Calculated properties

1. gaseous GeF(NH2)3⁻, doublet, anion of: triaminofluorogermane: ωB97X-D3(BJ) (remark: the ion is at best metastable) Hirshfeld charge on the Ge atom 0.22 e, Hirshfeld charge on the F atom -0.39 e, least positive Hirshfeld charge on one amido ligand -0.29 e, most positive Hirshfeld charge on one amido ligand -0.27 e, Hirshfeld spin population on the Ge atom 0.59, Hirshfeld spin population on the F atom 0.11
2. bridged organosilica glass (SiCOH) with 25% CH2 and 75% O bridges (simulated as Si32C16O48H32), reaction Si-O + HCl → Si-Cl + H-O of one molecule with one Si-O bond, at one Si–O–Si linkage of 130°, 1.63 Å breaking bond selected for a low-energy saddle point, target Si bonded to 3 O and 1 C, leaving O to 2 Si: transition-state theory on r²SCAN+rVV10 (remark: not checked against measurements; the glass is a bond-switching model; rough, as the saddle's unstable mode wasn't resolved; the attacked bond doesn't fully break; no tunnelling or back reaction) log10 of the prefactor in s⁻¹ (including the zero-point term, 900 °C) 11.5
3. the aqueous cleavage of the Si-Si bond of SiH(OH)2-SiH3 (a cluster model of silicon) by water, 3 further explicit waters, in pure water, direct path with no adduct: B3LYP-D4/C-PCM (remark: this method missed its lab check) Gibbs energy rise at 25 °C (between the two points that set ωB97M-V's barrier) 102.8 kJ/mol
4. polar orthorhombic (Pca21) Hf0.5Zr0.5O2 with Ni on 9.38% of the cation sites and compensating vacancies on 4.69% of the O sites, stress-free, one quasi-random Zr15Hf14Ni3O61 cell, single domain, axis 1 the long one and 3 along the polarization as counted from fluorite: DFT-HSE06 (remark: not checked against measurements) elastic constant C11 320 GPa, elastic constant C22 358 GPa, elastic constant C33 360 GPa, elastic constant C23 116 GPa, elastic constant C13 97 GPa, elastic constant C12 124 GPa
5. silicon, chromium substitutional, M_tot = 2 μ_B at q = 0, M_tot = 3 μ_B at q = -1: DD-r²SCAN (remark: may be a broken-symmetry spin state; from an extrapolated curve; such barriers missed their lab check, and real ones can be far lower) classical capture barrier from the configuration-coordinate curves (electron capture at charge 0) 0.02 eV
6. dipolar dissociation (DD) channel e⁻ + CdH2 → H⁻ + [CdH]⁺ + e⁻ (gas phase): PBE0-D3(BJ)//ωB97X-D3(BJ) (remark: not checked against measurements) thermochemical threshold energy at 0 K 9.95 eV
7. isolated O adatom on an unsupported hBN monolayer: rev-vdW-DF2 (remark: such values missed their lab check) transition level above valence band (+1/0) -1.83 eV, transition level relative to the vacuum level (+1/0) -7.80 eV, transition level above valence band (0/-1) 2.49 eV, transition level relative to the vacuum level (0/-1) -3.48 eV, transition level above valence band (-1/-2) 5.23 eV, transition level relative to the vacuum level (-1/-2) -0.74 eV
8. amorphous phase of In-Ga-Zn-O with 1:1:2 cation stoichiometry, In atom (bonded to 5 O; 3.63 Å from the defect) at interstitial H (charge -1; as a hydroxyl; nearest metals Ga at 2.5 Å, Zn at 2.8 Å, In at 2.9 Å, Ga at 3.0 Å and Zn at 3.3 Å): HSE06 on r²SCAN geometries (remark: such values missed their lab check, which had only other elements; a learned potential made the glass; metals trap two of the electrons, and in HSE06 such forms are almost never as stable as charge +1; includes a lasting rearrangement of the glass) quadrupole coupling C_Q of ¹¹⁵In 389 MHz
9. a-Al2O3 (7.2 OH/nm²), reaction O-[C3H9Si]* + MoCl5 → O-MoCl4* + [C3H9Si]Cl at a full inhibitor layer of (dimethylamino)trimethylsilane (bound by SiMe3(NMe2) + H* → SiC3H9* + C2H7N; 2.7 per nm²), 1.11 nm² supercell: rev-vdW-DF2//r²SCAN+rVV10 (remark: not checked against measurements; one patch of a glass that a learned potential made; the slab has a lower form) transition-state energy (relative to the separated reactants) 0.84 eV, activation barrier (from the adsorbed state) 1.42 eV, reaction energy (from the separated reactants to the adsorbed products) -0.91 eV, reaction energy (from the separated reactants to the separated products) -0.54 eV
10. reaction [InCl2(H2O)4]⁺ + Cl⁻ ⇌ [InCl3(H2O)3] + H2O in aqueous solution: r²SCAN-D4/SMD//B3LYP-D4 with no outer waters (remark: the same calculation in ωB97M-V/SMD missed its lab check; the method's mean absolute error on like measurements is 8.8 log units) log10 of the binding constant at 25 °C 9.7
11. magnesia, substitutional lead on the magnesium site, neutral charge state, defect density 1×10²⁰ cm⁻³: PBEsol (partly with r²SCAN force constants) + T-matrix and Boltzmann transport (remark: the same calculation in r2SCAN missed its lab check) mean phonon-defect scattering rate from the force-constant change alone (2 THz) 0.40 ns⁻¹, mean phonon-defect scattering rate from the force-constant change alone (3 THz) 2.3 ns⁻¹, mean phonon-defect scattering rate from the force-constant change alone (4 THz) 9.7 ns⁻¹, mean phonon-defect scattering rate from the force-constant change alone (6 THz) 140 ns⁻¹, mean phonon-defect scattering rate from the force-constant change alone (8 THz) 130 ns⁻¹, mean phonon-defect scattering rate from the force-constant change alone (12 THz) 200 ns⁻¹
12. CH2CHC* dissociation to CH2CC* + H* at the (211) surface of iridium: harmonic transition-state theory on r²SCAN+rVV10//rev-vdW-DF2 (remark: the same calculation in rev-vdW-DF2 missed its lab check on barriers) log10 of the forward rate constant in s⁻¹ (200 °C) 10.2, log10 of the forward rate constant in s⁻¹ (300 °C) 10.8, log10 of the forward rate constant in s⁻¹ (400 °C) 11.1, log10 of the backward rate constant in s⁻¹ (300 °C, per site at unit coverages) 5.3
13. Ru(0001)-(2×2) with 0.25 ML of O in hcp sites, C atom (bonded to 3 H and Al, and to Ru of the surface) of intact adsorbed AlMe3, at a coverage of 0.99/nm²: PBEsol ΔSCF on r²SCAN+rVV10 geometries (remark: not checked against measurements; partly dissociated, with a bond stretched by over 18%; at best metastable, as a reacted form is lower) core-level C 1s binding-energy shift (relative to C bonded to 3 H and Al in gaseous AlMe3, after adding the adsorbate-free surface's work function) -0.63 eV
14. gas-phase reaction Sn(iPr)(NMe2)3 + NH3 → Sn(NH2)(NMe2)3 + C3H8: ωB97M-V//PBE0-D3(BJ) (remark: not checked against measurements; the barrier from the reactants' complex may be much higher) activation enthalpy at 298 K (one step, from separated reactants) 168.7 kJ/mol, Gibbs energy of activation at 298 K and 1 bar (one step, from separated reactants) 216 kJ/mol, Gibbs energy of activation at 500 K and 1 bar (one step, from separated reactants) 246 kJ/mol, Gibbs energy of activation at 700 K and 1 bar (one step, from separated reactants) 275 kJ/mol
15. initially bare monoclinic HfO2(-111), after adsorbing 1.5 HF per nm², 1.31 nm² cell: r²SCAN+rVV10 number of broken back bonds in the cell 0.0
16. clean (100)-oriented TiN surface, intact adsorbed SiH2I2, at a coverage of 0.86/nm²: r²SCAN on r²SCAN+rVV10 geometries (remark: partly dissociated, with a bond stretched by over 18%) work function with the adsorbate 4.49 eV